Computed values

GGA-PBEsol predicts that SrPb2F6 [Immm] has a shear modulus (Hill average) of 26.81 GPa, a Young's modulus (Hill average) of 71.87 GPa, a Poisson's ratio (Hill average) of 0.340, a longitudinal speed of sound in a polycrystal of 4.035 km/s and a transverse speed of sound in a polycrystal of 1.985 km/s.
SevenNet-l3i5 (machine-learned potential) gives PdNi4 [I4/m] a shear modulus (Hill average) of 60.29 GPa, a Young's modulus (Hill average) of 163.6 GPa, an elastic constant C11 of 257.0 GPa, an elastic constant C12 of 143.3 GPa, an elastic constant C13 of 167.2 GPa and an elastic constant C33 of 238.1 GPa.
PET-OMAD-S (machine-learned potential) gives MgCdZn2S4 [I-42m] a shear modulus (Hill average) of 23.66 GPa, a Young's modulus (Hill average) of 63.42 GPa, an elastic constant C11 of 83.24 GPa, an elastic constant C12 of 56.35 GPa, an elastic constant C13 of 56.86 GPa and an elastic constant C33 of 89.23 GPa.
PET-OMat-S (machine-learned potential) predicts that Ga5AlPNAs4 [Cm] has a shear modulus (Hill average) of 43.36 GPa, a Young's modulus (Hill average) of 107.8 GPa, a highest zone-centre vibration of the computed cell of 496.5 cm⁻¹, an energy of mixing from Ga5AlN2As4 and Ga5AlP2As4 in the Cm structure of 17.66 meV/atom, a Poisson's ratio (Hill average) of 0.243 and a Vickers hardness (empirical estimate) of 6.548 GPa.
SevenNet-0 (machine-learned potential) gives Pb4SeTe3 [Cmmm] a shear modulus (Hill average) of 20.22 GPa, a Young's modulus (Hill average) of 51.58 GPa, a Poisson's ratio (Hill average) of 0.275, a longitudinal speed of sound in a polycrystal of 2.881 km/s, a transverse speed of sound in a polycrystal of 1.604 km/s and an elastic Debye temperature of 164.0 K.
PET-OMAD-S (machine-learned potential) predicts that Sc6MoAs2 [P-62m] has a shear modulus (Hill average) of 41.14 GPa, a Young's modulus (Hill average) of 105.5 GPa, an elastic constant C11 of 132.0 GPa, an elastic constant C12 of 65.25 GPa, an elastic constant C13 of 58.33 GPa and an elastic constant C33 of 105.5 GPa.
PET-OMat-S (machine-learned potential) gives Hf4Cu4Ge2Si2Bi3Sb [Fmm2] a shear modulus (Hill average) of 32.10 GPa, a Young's modulus (Hill average) of 86.00 GPa, a highest zone-centre vibration of the computed cell of 284.4 cm⁻¹, an energy of mixing from Hf2Cu2GeSiSb2 and Hf2Cu2GeSiBi2 in the P-4m2 structure of 1.944 meV/atom, a Poisson's ratio (Hill average) of 0.339 and a longitudinal speed of sound in a polycrystal of 3.581 km/s.
EAM (force field) predicts that Ti3MoCo2 [Cmmm] has a shear modulus (Hill average) of 44.02 GPa, a Young's modulus (Hill average) of 119.0 GPa, a highest zone-centre vibration of the computed cell of 289.2 cm⁻¹, a Poisson's ratio (Hill average) of 0.351, a longitudinal speed of sound in a polycrystal of 5.429 km/s and a transverse speed of sound in a polycrystal of 2.602 km/s.